DFT results

The reaction O-Hf(C5H5)(NMe2)2* → O-HfH(C5H5)(NMe2)* + MeN=CH2 (β-hydride elimination; following O-H* + HfCp(NMe2)3 → O-Hf(C5H5)(NMe2)2* + HNMe2; the grafted Hf is bonded to one O of the surface) on α-cristobalite SiO2(101) surface with a single-silanol density of 4.9 nm⁻² (cell cross-section 1.63 nm² parallel to the surface) was studied in r2SCAN+rVV10, where its q_Bader of the reacting Hf atom at the TS equals 2.33 e, its q_Bader of the reacting N atom at the TS equals -1.29 e, its q_Bader of the reacting C atom at the TS equals 0.68 e and its q_Bader of the reacting H atom at the TS equals -0.45 e.